Simulation summary

Within r2SCAN+rVV10, Pm-3m CuAu3(111) on R3m ZrCl2(0001) (remark: this method failed a lab check: work of separation) is found to have a work of separation (WoS) of 0.421 J m⁻².
α-GaF3(11-20) on monoclinic ZrO2(110) was studied in r2SCAN+rVV10, where its work of separation (WoS) equals 2.00 J m⁻², its shortest nearest-neighbour distance across the interface equals 1.85 Å and its interface dipole (ID) equals 3.68 eV.
hexagonal Si3N4(0001) on cubic GaP(111)A, coincidence cell 2 was studied in r2SCAN+rVV10, where its work of separation (WoS) equals 2.25 J m⁻², its shortest nearest-neighbour distance across the interface equals 1.91 Å and its interface dipole (ID) equals 1.53 eV.
Within r2SCAN+rVV10, cubic Mo3Ge(110) on fcc Cu(110), coincidence cell 2 is found to have a work of separation (WoS) of 4.23 J m⁻², a shortest nearest-neighbour distance across the interface of 2.54 Å and a Φ(Mo3Ge) − Φ(Cu) of -0.595 eV.
orthorhombic SiS2(010) on orthorhombic GeF2(100) was studied in r2SCAN+rVV10, where its work of separation (WoS) equals 0.120 J m⁻², its shortest nearest-neighbour distance across the interface equals 3.41 Å and its interface dipole (ID) equals 0.0433 eV.
face-centered cubic Pt(111) on rhombohedral Sb2Te3(0001) was studied in r2SCAN+rVV10 (remark: this method failed a lab check: work of separation), where its work of separation (WoS) equals 1.63 J m⁻².
Within r2SCAN+rVV10, tetragonal NiSi3P4(102) on rhombohedral Al2O3(01-12) is found to have a work of separation (WoS) of 0.676 J m⁻², a shortest nearest-neighbour distance across the interface of 1.64 Å and an interface dipole (ID) of 1.65 eV.
Within r2SCAN+rVV10, Fm-3m Cu(100) on R-3 CaSnF6(11-20) (remark: this method failed a lab check: work of separation) is found to have a work of separation (WoS) of 0.502 J m⁻².
Within r2SCAN+rVV10, fcc Cu(111) on trigonal Er2O2Se(0001) (remark: this method failed a lab check: work of separation) is found to have a work of separation (WoS) of 1.05 J m⁻².
Pm-3m TlCl(110) on P21/c La2SiO5(010) was studied in r2SCAN+rVV10, where its work of separation (WoS) equals 0.794 J m⁻², its shortest nearest-neighbour distance across the interface equals 2.42 Å and its interface dipole (ID) equals 0.296 eV.
Within r2SCAN+rVV10, face-centered cubic Al(111) on rhombohedral GeSb2Te4(0001) (remark: this method failed a lab check: work of separation) is found to have a work of separation (WoS) of 0.534 J m⁻².
Within r2SCAN+rVV10, hexagonal Sc5Ge3(0001) on rhombohedral InSe(0001) (remark: this method failed a lab check: work of separation) is found to have a work of separation (WoS) of 1.90 J m⁻².
Within r2SCAN+rVV10, monoclinic NbSb2(20-1) on tetragonal ZrS(001) is found to have a work of separation (WoS) of 1.00 J m⁻², a shortest nearest-neighbour distance across the interface of 3.15 Å and a Φ(NbSb2) − Φ(ZrS) of 1.52 eV.
cubic BaO(100) on cubic AlP(100) was studied in r2SCAN+rVV10, where its work of separation (WoS) equals 1.66 J m⁻², its shortest nearest-neighbour distance across the interface equals 1.78 Å and its interface dipole (ID) equals -3.72 eV.
Within r2SCAN+rVV10, Pmmn Cu3Sn(100) on C2/m TaSb2(20-1), fit 2 is found to have a work of separation (WoS) of 1.51 J m⁻², a shortest nearest-neighbour distance across the interface of 2.56 Å and a Φ(Cu3Sn) − Φ(TaSb2) of -0.158 eV.
Within r2SCAN+rVV10, P63mc GaN(10-10) on R-3m Sr3P2O8(0001) is found to have a work of separation (WoS) of 0.850 J m⁻², a shortest nearest-neighbour distance across the interface of 1.98 Å and an interface dipole (ID) of 3.92 eV.